r2SCAN+rVV10//rev-vdW-DF2 run on reaction HBr* + O* → OH* + Br* on Mo/N-terminated β-Mo2N(001) (remark: the same calculation in rev-vdW-DF2 missed its lab check; no saddle, as the path falls straight to the products) finished: maximum energy along the proposed reaction path, relative to the separately adsorbed reactants = 0.03 eV
r2SCAN+rVV10//rev-vdW-DF2 run on RhCl(CO)2* + H* → Rh(CO)2* + HCl* on Rh(211) (remark: the same calculation in rev-vdW-DF2 missed its lab check; probably too high; no saddle, and the path may rise further; the slab's lower magnetic state isn't used; a reactant or product has no intact minimum) finished: maximum energy along the proposed reaction path, relative to the separately adsorbed reactants = 2.14 eV
r2SCAN+rVV10//rev-vdW-DF2 run on reaction Ru(MeCp)* + O* → Ru(cyclo[C(CH2)CHCHCHCH])* + OH* on Ru(0001) (remark: the same calculation in rev-vdW-DF2 missed its lab check; no saddle was found on the path) finished: maximum energy along the proposed reaction path, relative to the separately adsorbed reactants = 1.65 eV
RPBE//rev-vdW-DF2 run on ZnCl* + H* → Zn* + HCl* on the Ni(111) surface (remark: no saddle was found on the path; the top lies below the separated reactants or products) finished: maximum energy along the proposed reaction path, relative to the separately adsorbed reactants = 1.56 eV
optB88-vdW//rev-vdW-DF2 run on formation of adsorbed H2 from IrH* and H*, leaving Ir*, on Al/Ir-terminated IrAl(110) (remark: the same calculation in rev-vdW-DF2 missed its lab check; no saddle was found on the path) finished: maximum energy along the proposed reaction path, relative to the separately adsorbed reactants = 1.04 eV
RPBE//rev-vdW-DF2 run on the reaction Al(CH3)2* + MoCl5* → Al(CH3)2Cl* + MoCl4* on Mo(111) (remark: a lower minimum lies just before the saddle; no saddle was found on the path; further bonds break past the saddle) finished: maximum energy along the proposed reaction path, relative to the separately adsorbed reactants = 0.13 eV
optB88-vdW//rev-vdW-DF2 run on surface step ScBr2* + H* → ScBr* + HBr* on the Al/Sc-terminated (111) face of Al3Sc (remark: the same calculation in rev-vdW-DF2 missed its lab check; no saddle was found on the path) finished: maximum energy along the proposed reaction path, relative to the separately adsorbed reactants = 2.93 eV
optB88-vdW//rev-vdW-DF2 run on Ta(NH2)Br2* + H* → Ta(NH2)Br* + HBr* on the N-terminated ε-TaN(10-11) surface (remark: the same calculation in rev-vdW-DF2 missed its lab check; no saddle, and the path may rise further) finished: maximum energy along the proposed reaction path, relative to the separately adsorbed reactants = 3.24 eV
rev-vdW-DF2 run on NH3(a) + O(a) → NH2(a) + OH(a) step at the silicon-terminated (011) plane of PtSi (indexed with b < a < c) (remark: this method missed its lab check; the surface itself rearranges; no saddle, as the path falls straight to the products; the top lies below the separated reactants or products) finished: maximum energy along the proposed reaction path, relative to the separately adsorbed reactants = -0.31 eV
optB88-vdW//rev-vdW-DF2 run on the reaction Si3H8* + I* → SiH3SiH2SiH2* + HI* on Si-terminated NbSi2(10-12) (remark: the same calculation in rev-vdW-DF2 missed its lab check; no saddle was found on the path) finished: maximum energy along the proposed reaction path, relative to the separately adsorbed reactants = 1.24 eV
rev-vdW-DF2 run on NH3* + I* → NH2* + HI* on Ir(111) (remark: this method missed its lab check; no saddle, and the path may rise further) finished: maximum energy along the proposed reaction path, relative to the separately adsorbed reactants = 2.74 eV
r2SCAN+rVV10//rev-vdW-DF2 run on reaction TiBr4* + SiI3* → TiBr3* + SiBrI3* on Si-terminated TiSi(210) (axes b < c < a) (remark: the same calculation in rev-vdW-DF2 missed its lab check; an adsorbate has partly split; close to its periodic image, so may depend on the cell's size; a lower path, on which other bonds change too, may exist; a much lower path may exist; no saddle was found on the path) finished: maximum energy along the proposed reaction path, relative to the separately adsorbed reactants = 1.65 eV
rev-vdW-DF2 run on the reaction NH3* + O* → NH2* + OH* on Si-terminated NiSi2(111) (remark: this method missed its lab check; no saddle, as the path falls straight to the products; the top lies below the separated reactants or products) finished: maximum energy along the proposed reaction path, relative to the separately adsorbed reactants = -0.71 eV
optB88-vdW//rev-vdW-DF2 run on reaction of adsorbed Al(CH3)2 with adsorbed TiI4 to give adsorbed Al(CH3)2I and adsorbed TiI3 on Al-terminated γ-TiAl(110) (remark: the same calculation in rev-vdW-DF2 missed its lab check; an adsorbed state has a lower form, perhaps behind a barrier; a lower minimum lies just before the saddle; no saddle, and the path may rise further; a reactant or product has no intact minimum; the top lies below the separated reactants or products) finished: maximum energy along the proposed reaction path, relative to the separately adsorbed reactants = -1.56 eV
optB88-vdW//rev-vdW-DF2 run on HCl* + O* -> OH* + Cl* step on the W(110) slab (remark: the same calculation in rev-vdW-DF2 missed its lab check; no saddle, as the path falls straight to the products; the top lies below the separated reactants or products) finished: maximum energy along the proposed reaction path, relative to the separately adsorbed reactants = -0.16 eV
RPBE//rev-vdW-DF2 run on the reaction Al(C2H5)2* + RuCl2(CO)3* → Al(C2H5)2Cl* + RuCl(CO)3* on Al-terminated RuAl(100) (remark: close to its periodic image, so may depend on the cell's size; no saddle, as the path falls straight to the products) finished: maximum energy along the proposed reaction path, relative to the separately adsorbed reactants = 0.98 eV